DFT results

Q: What does GGA-PBE give for orthorhombic CoPt₃Ni₂Cu₆ in Pmm2 (+2.4% biaxial strain in the (100) plane)?
A: The average DOS within approximately ±0.4 eV of the Fermi level is 0.815 states/eV per atom, the spin polarization around the Fermi energy is -22.30 % and the largest atomic spin magnetic moment is 1.711 μB.

Task: estimate the MACE-MPA-0 (machine-learned potential) result for orthorhombic NbW₇ in Cmmm.
Answer: cell volume per atom 16.3 Å^3/atom

Task: estimate the MACE-MPA-0 (machine-learned potential) result for trigonal Cd₂Mg₂S₃Se in P3m1.
Answer: lowest zone-center optical phonon frequency (negative if imaginary) 35.29 cm^-1

Q: What does MACE-MPA-0 (machine-learned potential) give for ZrSi4C3Ge2 in P3m1?
A: The cell volume per atom is 14.2 Å^3/atom.

Q: What does GGA-PBE give for a sheet of NbSe2 (+1.2% biaxial strain in its plane)?
A: The average DOS within approximately ±0.2 eV of the Fermi level is 0.931 states/eV per atom, the energy relative to the unstrained structure is 3.135 meV per atom and the average in-plane stress (tensile positive) is 1.344 N/m.

Q: What does MACE-MPA-0+D3(BJ) (machine-learned potential) give for orthorhombic Ga₄Al₂P₅As in Pmm2?
A: The cell volume per atom is 20.6 Å^3/atom.

Q: What does GLLB-SC give for monoclinic Sn₄S₂SeTe in Pm (+1% biaxial strain in the (100) plane)?
A: The CBM effective mass is 0.24 m_0.

Q: What does r²SCAN give for a nanosheet of GeSSe?
A: The theoretical band-gap energy is 0.42 eV.

Q: What does GGA-PBEsol give for orthorhombic Ga₆P₂AsSb₃ in Pmm2 (remark: without LO-TO splitting)?
A: The maximum zone-center phonon frequency (no LO-TO splitting) is 332 cm^-1.

Q: What does LAK give for lanarkite (Pb₂SO₅)?
A: The formation energy per atom is -1.71 eV atom⁻¹.
Experimentally, Pb2SO5 (C2/m) has a formation enthalpy of -280 kcal/mol (lanarkite).

Task: estimate the LDA result for cubic ScAg₃C in Pm3̄m.
Answer: a-axis length 4.257 Å, ρ 8.193 g/cm³ and mean nearest-neighbour distance 2.305 Å

Task: estimate the GGA-PBEsol result for hexagonal ordered Sn₁.₅Ge₁.₅N₄ in P6̄ (-1% uniaxial strain along [1-100]) (remark: doubtful).
Answer: harmonic mean of the directional hole effective masses 1.762 m_0

Q: What does GGA-PBE give for hexagonal TaNbMo₂Co₁₂ in P6̄m2 (+0.5% biaxial strain in the (0001) plane)?
A: The cell volume per atom is 11.8 Å^3/atom.

Task: estimate the AM05 result for rhombohedral CdMnO₂ in R3̄m (-1.2% biaxial strain in the (0001) plane).
Answer: average electron speed at the Fermi level 2.399 10⁵ m/s and largest atomic spin magnetic moment 4.094 μB

Task: estimate the MACE-MPA-0 (machine-learned potential) result for Co2PdSi6 in Immm.
Answer: cell volume per atom 13.9 Å^3/atom

Task: estimate the GGA-PBEsol result for orthorhombic PbZrO₃ in Amm2 (+1.6% biaxial strain in the (010) plane).
Answer: harmonic mean of the directional hole effective masses 0.616 m_0, energy relative to the unstrained structure 4.476 meV per atom and mean in-plane stress σ∥ (positive = tensile) 3.295 GPa